First-principles data

| crystal | symmetry | case | theory | result |
|---|---|---|---|---|
| Ba2MgCu3Sb2P2 | Pmm2 | 1 + 1 superlattice | GGA-PBEsol | mean P–neighbor distance (4 nearest neighbors) 2.567 Å |
| K2Au4AsP | C2 | 3 + 3 superlattice | r²SCAN | mean P–neighbor distance (4 nearest neighbors) 2.341 Å; mean As–neighbor distance (4 nearest neighbors) 2.431 Å |
| Al2Si2SbP | Pm | 1 + 1 superlattice | HSE | mean P–neighbor distance (4 nearest neighbors) 2.383 Å; mean Sb–neighbor distance (4 nearest neighbors) 2.587 Å |
| La2Pd4Sb2AsP | P2_1/m | 2 + 2 superlattice | r²SCAN | mean P–neighbor distance (4 nearest neighbors) 2.446 Å; mean As–neighbor distance (4 nearest neighbors) 2.532 Å |
| In2AsP | Cm | - | r²SCAN | mean P–neighbor distance (4 nearest neighbors) 2.574 Å |
| In2Ga2AsPSb2 | P2 | 2 + 2 superlattice | r²SCAN | mean P–neighbor distance (4 nearest neighbors) 2.518 Å; mean As–neighbor distance (4 nearest neighbors) 2.594 Å |